Calculated properties

Q: What does DFT (r2SCAN) give for MgTi2Co3 (space group P4/mmm)?
A: The calculated energy gap is 0.00 eV.

Task: estimate the DFT (r2SCAN) result for Ca2Zn2As3 (space group C2/m).
Answer: 44 component of the elastic stiffness tensor in Voigt notation 44.7 GPa, 55 component of the elastic stiffness tensor in Voigt notation 39.9 GPa, 66 component of the elastic stiffness tensor in Voigt notation 25.4 GPa, 15 component of the elastic stiffness tensor in Voigt notation -5.7 GPa, 25 component of the elastic stiffness tensor in Voigt notation 2.8 GPa and 35 component of the elastic stiffness tensor in Voigt notation -9.8 GPa

Q: What does DFT (r2SCAN) give for HfP3Rh6Si (space group P-6, No. 174)?
A: The free-carrier plasma frequency is 2.13 eV, the Fermi velocity v_F (rms) is 3.05 ×10⁵ m/s, the figure of merit ρ_0λ is 34.1 ×10⁻¹⁶ Ω m², the minimum unscreened plasma frequency is 1.58 eV, the Drude plasma energy (maximum over directions) is 2.93 eV and the ρ_0λ along the best axis is 18.9 ×10⁻¹⁶ Ω m².

Q: What does hybrid DFT (HSE06) give for AgCaF8Zn2 (space group I-4m2, No. 119)?
A: The calculated minimum vertical gap between the valence and conduction bands is 2.63 eV.

Task: estimate the r2SCAN+U result for H2Li3O9P2V (space group C2/m, No. 12).
Answer: conduction-band density-of-states effective mass 16 mₑ, effective density of states at the conduction band edge at 300 K 1.7e+21 per cm³, separation between the lowest conduction band and the next one of the same spin 0.00 eV, energy of the opposite-spin conduction band minimum above the CBM 1.26 eV, hole effective mass 19 mₑ and hole density-of-states effective mass 13 mₑ

Q: What does r2SCAN+rVV10 give for Ag2Br6CaHg (space group R3, No. 146)?
A: The formation energy per atom is -0.99 eV per atom.

Task: estimate the r2SCAN+rVV10 result for LiHg2Cl5 (space group P1).
Answer: electron effective mass along an axis tilted 25 degrees from [11−1] 0.62 mₑ, electron effective mass along an axis tilted 8 degrees from [1−10] 0.72 mₑ and m_e* at 20° from c 1.0 mₑ

Task: estimate the DFT (r2SCAN) result for SnSr2Zn3 (space group Fmmm, No. 69).
Answer: NN Zn–Zn separation 2.55 angstrom, distance between the nearest zinc and tin atoms 2.71 angstrom, distance between the nearest strontium and zinc atoms 3.31 angstrom and distance between the nearest strontium and tin atoms 3.44 angstrom